First-principles data

Calculations on BaZrAl4Si2Ge2 [P2/m] with MACE-MPA-0 (machine-learned potential) yield a B0 of 68 GPa.